Computed values

With r²SCAN, we obtain for Mg4CuGa [C2/c] an energy of formation of -0.09 eV per atom.

With r²SCAN+U, we obtain for K3FeIn2O6 [C2/m] an energy of formation of -1.80 eV per atom.

With r²SCAN, we obtain for Zr2NiRu [P4/mmm] an energy of formation of -0.50 eV per atom.

Calculations on Y8AsP3Te4 [R-3m] with r²SCAN+rVV10 yield an energy of formation of -1.81 eV per atom.

With r²SCAN, we obtain for FePdAs [P2_1/m] an energy of formation of -0.19 eV per atom.

With r²SCAN, we obtain for LiHg2CdF8 [P-1] an energy of formation of -1.93 eV per atom.

With r²SCAN, we obtain for CaCuSbSe3 [P2_1/m] an energy of formation of -0.86 eV per atom.

Calculations on Lu2Pd2Pb [P4/mbm] with r²SCAN yield an energy of formation of -0.86 eV per atom.

With r²SCAN, we obtain for YNi2Ga [Pmma] an energy of formation of -0.55 eV per atom.

Calculations on PtIn6Ge2O9 [Fm-3m] with r²SCAN yield an energy of formation of -1.63 eV per atom.

Calculations on ScHfZnGa [F-43m] with r²SCAN yield an energy of formation of -0.41 eV per atom.

Calculations on NaBa2LaF8 [I-4m2] with r²SCAN yield an energy of formation of -4.05 eV per atom.